DFT results

[ωB97M-V/C-PCM//B3LYP-D4] aq. HO₂⁻ oxidation of SiH₃-SnH₃ (Si-Sn bond, cluster model for SiGeSn), multistep oxidation in 1 M etchant with 3 extra explicit solvent waters (remark: this method missed its lab check; no saddle was found, so a constrained structure stands in for it; in ωB97M-V/SMD it lies below a neighboring minimum, so is no barrier from that side): ΔG_TS2 relative to the free reactants (Si-Sn breaking, T = 25 °C) = 8.4 kJ mol⁻¹
[LAK on r²SCAN geometries] GaN (space group P63mc) doped with 2.7×10²¹ cm⁻³ F (6.25% of the N sublattice), supercell with periodic neutral dopants, lattice constants from r2SCAN for the undoped host, m site, no spin-orbit (remark: not checked against measurements; another form is close in energy, and other methods may prefer it): doping-induced shift of the lowest VBM-derived level = -0.158 eV, spectral weight of the lowest VBM-derived level = 37 %, ΔE on doping of the 2nd-lowest split VBM level = -0.106 eV, Bloch spectral weight of the second level of the split VBM in order of increasing energy = 43 %
[r²SCAN on r²SCAN+rVV10 geometries] substrate-free ZrO₂ film 6 cation layers thick, cut parallel to the (001) plane of the monoclinic P21/c crystal, 2×1 cell, bare, 2 Nd and 1 V_O per 54 Å² cell with Nd substituted for Zr, dopants in the outermost cation layer (remark: the same calculation in r2SCAN+rVV10 missed its lab check; includes a lasting rearrangement of the host; the doped film is only metastable with the dopants in the middle; includes a rearrangement of a face with the dopants in the middle): segregation energy relative to the film midplane, with E_seg < 0 meaning segregation is favourable = -0.665 eV per Nd
[optB88-vdW//rev-vdW-DF2] the reaction SiH2Cl2* → SiH2Cl* + Cl* on Co/Si-terminated CoSi(100) precovered with 2.6 acac per nm², 1.56 nm² cell, acac: acetylacetonate (remark: the same calculation in rev-vdW-DF2 missed its lab check on clean surfaces' barriers; the barrier may be too low, as DFT didn't follow the whole path; it binds differently on the clean surface; the clean surface's cell may differ in width): transition-state destabilization relative to the clean surface, both energies referenced to the gas (positive = less stable) = 1.65 eV
[PBE0-D3(BJ)/SMD//B3LYP-D4 with no outer waters] the aqueous conversion of [WOCl(OH)4]²⁻ (octahedral, doublet) to [WO2Cl(OH)2]²⁻ (trigonal bipyramidal, doublet), balanced by liquid water (remark: not checked against measurements): Gibbs energy change under standard-state conditions at 25 °C = 7.4 kJ mol⁻¹
[LAK on r²SCAN geometries] non-crystalline In–Ga–Zn oxide with [In]:[Ga]:[Zn] = 3:2:1, In atom (bonded to 6 O; 2.67 Å from the defect) at interstitial H (charge +1; as a hydroxyl; nearest metals Zn at 2.3 Å, In at 2.4 Å, In at 2.6 Å, In at 2.7 Å and In at 3.5 Å) (remark: such values missed their lab check, which had only other elements; a learned potential made the glass): C_Q(¹¹⁵In) = 166 MHz
[PBEsol ΔSCF on r²SCAN+rVV10 geometries] bare Al(111), C atom (in CO; bonded to O, and to Al of the surface) of the adsorbed product of the step Co(C5H5)(CO)* → Co(C5H5)* + CO* (earlier: CoCp(CO)2 dissociates at its bond to CO), coverage 0.91 per nm² (remark: not checked against measurements; the product may have lower forms): C 1s binding energy shift vs. C bound to O and Co in gaseous CpCo(CO)2 (adsorbate-free surface's work function added) = -3.00 eV
[PBEsol ΔSCF on r²SCAN+rVV10 geometries] hydroxylated (0001) surface of α-Al₂O₃ with a bridging OH density of 15.3 nm⁻², S atom (in a molecule with no bond to the surface; bonded to H and C; accepting an H bond from O, donating an H bond to O) of intact adsorbed PhSH, coverage = 0.73/nm2 (remark: its lab check passed, but had no case like this): S 2p3/2 core ionization energy (relative to the vacuum level of the surface with no adsorbate, calibrated using one experimental peak) = 167.89 eV
[rev-vdW-DF2] bare Ni(111) substrate, ordered monolayer of the alkyne C8H6 (R-C≡CH → RCC* + ½ H2, R = phenyl), 1-molecule cell, 3.21 molecules/nm² (remark: this kind of calculation missed its lab check; such changes were mostly too negative): work function shift ΔΦ on coating = -1.24 eV
[DD-PBE0] oxygen interstitial (O_i) in amorphous In-Ga oxide with In:Ga = 1:1, electron chemical potential at the CBM, ½O₂ as the reservoir (remark: a learned potential made the glass; not checked against measurements, and a related check on crystals missed): standard deviation of the defect formation energy across sites (q = -2) = 0.37 eV
[r²SCAN] Pd₂Al₃ (P3̄m1), freestanding 2.06 nm (0001) film, 20-atomic-layer slab, both surfaces Al-terminated, unrelaxed spacing of 1.02 Å to the subsurface Pd layer, T = 300 K, transport along [11̄00] (remark: not checked against measurements): ballistic-limit G/W = 13.6 G₀/nm, ballistic electrical conductance divided by cross-section area = 0.511 ×10¹⁵ S/m², conductance per unit cross section relative to bulk in the ballistic limit = 0.934, conductivity relative to bulk at the same constant relaxation time = 0.971
[LDA] polar orthorhombic (Pca21) ZrO2 with Tm on 6.25% of the cation sites and compensating vacancies on 1.56% of the O sites, stress-free, one quasi-random Zr30Tm2O63 cell, single domain, axis 1 the long one and 3 along the polarization as counted from fluorite (remark: not checked against measurements): stiffness tensor element c11 = 383 GPa, stiffness tensor element c22 = 383 GPa, stiffness tensor element c33 = 373 GPa, stiffness tensor element c23 = 133 GPa, stiffness tensor element c13 = 131 GPa, stiffness tensor element c12 = 164 GPa